HgMg3Te4 [Amm2], +1% uniaxial strain along [001] by r2SCAN → cell volume per atom 34.3 Å3/atom
Ca2Sn3As [Cm, no. 8] by PBEsol → cell volume per atom 25.8 Å3/atom
MgCdGe2As4 [I-4, no. 82], uniaxial [100] strain of -1% by PBE0 → cell volume per atom 24.9 Å3/atom
Ba2CN2BrI [Cm, no. 8] by PET-MAD-S 1.6 (machine-learned potential) → cell volume per atom 29.1 Å3/atom
Zr3SeS5 [R3, no. 146] by HSE06+D3 → cell volume per atom 23.7 Å3/atom
IrNi2Cu [P4/mmm] by PET-OMat-S (machine-learned potential) → cell volume per atom 12.1 Å3/atom
RuGe2 [C2/m, no. 12], at 5 GPa by PBEsol → cell volume per atom 14.9 Å3/atom
W2NiAl3 [R-3m], -4.5% uniaxial strain along [0001] by r2SCAN → cell volume per atom 13.3 Å3/atom